Task: estimate the r²SCAN+U result for Li2CeMoF8 [P-1].
Answer: average Bader charge of Li 0.92 e, average Bader charge of Ce 2.37 e, average Bader charge of Mo 2.18 e and average Bader charge of F -0.80 e

Task: estimate the r²SCAN result for MnNiAu [Cmcm].
Answer: average Bader charge of Mn 0.85 e, average Bader charge of Ni -0.09 e and average Bader charge of Au -0.77 e

Q: What does r²SCAN+rVV10 give for K2TlGaI4 [P2/m]?
A: The average Bader charge of K is 0.82 e, the average Bader charge of Tl is 0.59 e, the average Bader charge of Ga is 0.59 e and the average Bader charge of I is -0.70 e.

Q: What does r²SCAN give for MgZnSnO4 [Imma]?
A: The average Bader charge of Mg is 1.75 e, the average Bader charge of Zn is 1.34 e, the average Bader charge of Sn is 2.51 e and the average Bader charge of O is -1.40 e.

Q: What does r²SCAN+U+rVV10 give for Bi2FeO(SeO3)2Cl3 [P21/m]?
A: The average Bader charge of Bi is 1.97 e, the average Bader charge of Fe is 1.96 e, the average Bader charge of Se is 2.11 e, the average Bader charge of Cl is -0.64 e and the average Bader charge of O is -1.17 e.

Task: estimate the r²SCAN result for ThAu2In [Fm-3m].
Answer: average Bader charge of Th 1.95 e, average Bader charge of Au -1.11 e and average Bader charge of In 0.27 e

Q: What does r²SCAN+rVV10 give for Pb2SnAs2S6 [P-3]?
A: The average Bader charge of Pb is 1.11 e, the average Bader charge of Sn is 1.13 e, the average Bader charge of As is 0.78 e and the average Bader charge of S is -0.82 e.

Q: What does r²SCAN+rVV10 give for C6H4N2O [P21/c]?
A: The average Bader charge of C is 0.32 e, the average Bader charge of H is 0.16 e, the average Bader charge of O is -0.61 e and the average Bader charge of N is -0.97 e.